[DFT-HSE06] UNi4Sn [F-43m, no. 216]: density of states within about 0.4 eV of the Fermi energy = 1.013 states/eV per atom
[DFT-r2SCAN] CaPdAlGe [R3m, no. 160]: cell volume per atom = 20.9 Å³ per atom
[DFT-r2SCAN] HfTaW2Si2 [Fmm2, no. 42]: ΔHf = -0.38 eV/atom
[DFT-PBEsol] LaFeGe [P4/nmm, no. 129]: cell volume per atom = 19.8 Å³ per atom